Within DFT-r2SCAN, SrPtAs in I41md is found to have an electric field gradient V_zz at Sr of 0.47 ×10²¹ V/m², a Sr quadrupolar asymmetry parameter η_Q of 0.01, a magnitude of the Sr quadrupole coupling constant of 3.45 MHz, a highest Sr NQR frequency of 0.575 MHz, an electric field gradient V_zz at As of -7.28 ×10²¹ V/m² and an As quadrupolar asymmetry parameter η_Q of 0.30.
Within DFT-r2SCAN, BaCaMg2Au4 in R-3m, No. 166 is found to have an electric field gradient V_zz at Ba of -10.0 ×10²¹ V/m², a Ba quadrupolar asymmetry parameter η_Q of 0.00, a magnitude of the Ba quadrupole coupling constant of 57.1 MHz, a highest Ba NQR frequency of 28.5 MHz, an electric field gradient V_zz at Ca of -1.57 ×10²¹ V/m² and a Ca quadrupolar asymmetry parameter η_Q of 0.00.